When a C vacancy with added 2 H near the interface of SiO2 on the polar faces of 4H-SiC (interface 1 (SiO2 on the silicon face, (0001), of 4H-SiC), 3.8 Å into the 4H-SiC) is calculated with HSE06 (remark: one site in one model; not checked against measurements), the passivation reaction energy referenced to H2 molecules, with the Fermi level at midgap of 4H-SiC (negative = exothermic) is -0.37 eV.
When C on Ga's site with added H near the interface of Al2O3 on GaN(0001) (5.9 Å inside GaN from interface 1, Al2O3/GaN on the (0001) Ga face) is calculated with r2SCAN (remark: one site in one model; the passivant doesn't stay bonded at the defect; not checked against measurements), the passivation reaction energy relative to H2 molecules, with the Fermi level at GaN midgap (negative if exothermic) is -0.60 eV.